First-principles data

Q: What does EV93 give for ordered Ga₀.₅Al₀.₅N(1 0 0) surface (space group Pna2₁, #33) (8.2 Å thick film)?
A: The ionisation energy is 5.12 eV.

Q: What does GGA-PBEsol give for SrZnCl₄(0 0 1) surface (space group I4₁/a, #88) (7.1 Å thick film)?
A: The ionisation energy is 7.57 eV.

Q: What does DFT-LDA give for the (010) surface of MgSiPAs (space group Cc) (4.1 Å film)?
A: The ionisation energy is 5.70 eV.

Task: estimate the HSE result for the (100) surface of TiSi2C3 (space group Imm2) (9.4 Å film).
Answer: ionisation energy 5.15 eV

Q: What does HSE give for Zn₂PAt(1 1 0) surface (space group I4̄2d, #122) (4.2 Å thick film)?
A: The ionisation energy is 6.19 eV.

Task: estimate the HSE06+D3(BJ) result for a 2D form of BaBi₂F₁₂ (space group P1̄, #2) (2 layers thick).
Answer: ionisation energy 12.26 eV

Task: estimate the r2SCAN+rVV10 result for a sheet of MoTlOI4 (space group C2) (3 layers) (remark: not the ground state).
Answer: ionisation energy 5.63 eV

Q: What does HSE give for a (10-10) film of KCoCl3 (about 12 Å thick (on the ordered crystal's own axes))?
A: The ionisation energy is 6.44 eV.